formula  space group  case  theory  remark  valence band maximum below the vacuum level [eV]  expt.
BaO (barium monoxide)  P63/mmc  (10-10) slab, 15.6 Å thick film  hybrid DFT (HSE06)  -  3.50  BaO (Fm-3m): ionisation energy = 5 eV (photoemission threshold)
SnTiSe4  P2/c  freestanding sheet, 2 ML  HSE06+D3  -  6.27  -
BiMgBaF  P4/nmm  (100) slab, 13.9 Å thick film  DFT (PBEsol)  -  3.28  -
InCaBr3  Cmcm  (110) slab, 8.0 Å thick film  HLE17  -  7.33  -
SnAgBaNaSe4  I-4  (100) slab, 7.4 Å thick film  hybrid DFT (HSE06)  -  6.03  -
MgCdS2  P-4m2  (100) surface, 10.2 Å film  HISS  -  7.04  -
ZnTe (zinc telluride)  R-3m  freestanding sheet, 3 ML  PBEsol+D3(BJ)  -  5.10  ZnTe (F-43m): ionisation energy = 5.79 eV
Cs2Te3  Cmc21  (110) surface, 20.6 Å film  DFT (r2SCAN)  -  4.12  -
ordered Ba0.5Sr0.5Cl2  R-3m  (11-20) slab, 5.0 Å thick film  DFT (r2SCAN)  -  6.88  -
BiAgBaS3  P21/m  (001) slab, 8.8 Å thick film  optB88-vdW  -  5.45  -
NaICl2  P63/mmc  (10-10) slab, 15.2 Å thick film  DFT (r2SCAN)  -  6.25  -
Sb2SeTe2  P2/m  sheet, 1 layer  SG4  -  5.00  -
AuAsO4  I-4  (100) surface, 12.1 Å film  HSEsol+SOC  -  9.02  -
Al2Ga3As4Sb  Cm  (010) slab, 8.2 Å thick film  DFT (LDA)  -  5.10  -
AgAlSe2 (silver aluminum diselenide)  P3m1  (11-20) slab, 3.7 Å thick film  HSEsol  -  6.52  -
ordered Mg0.2Zn0.8O  Immm  (010) slab, 4.3 Å thick film  DFT (PBEsol)  -  5.10  -
Ba2Si (dibarium silicide)  Pnma  (001) slab, 5.0 Å thick film  HSE12s  -  1.76  -
NaKRbSb  F-43m  (110) slab, 5.8 Å thick film  DFT (PBEsol)  -  1.99  -
Rb4FrH5  Immm  (100) slab, 8.5 Å thick film  DFT (r2SCAN)  -  3.23  -
Rb2HOBr  P21/m  (010) slab, 11.0 Å thick film  HLE17  -  5.66  -
Zn3BeS2Se2  R3m  (11-20) slab, 5.7 Å thick film  DFT (PBEsol)  -  5.96  -
IrF3 (iridium(III) fluoride)  R-3c  (10-10) slab, 7.1 Å thick film  DFT (r2SCAN)  -  6.31  -
AlB3N4  R3m  (11-20) slab, 6.7 Å thick film  r²SCAN+D4  -  5.53  -
InGaSTe  R3m  sheet, 2 layers  HSE06+D3  doubtful  6.41  -